In-Ga-O in the amorphous phase (In:Ga at. ratio 1:5), In atom (bonded to 6 O; 3.60 Å from the defect) at interstitial H (charge -1; as H on metal; nearest metals Ga at 1.5 Å, In at 2.3 Å, Ga at 2.3 Å, Ga at 3.5 Å and Ga at 3.5 Å); LAK on r2SCAN geometries (remark: such values missed their lab check, which had only other elements; a learned potential made the glass; usually not the lowest form at this charge; includes a lasting rearrangement of the glass); ¹¹⁵In NQCC (C_Q) 251 MHz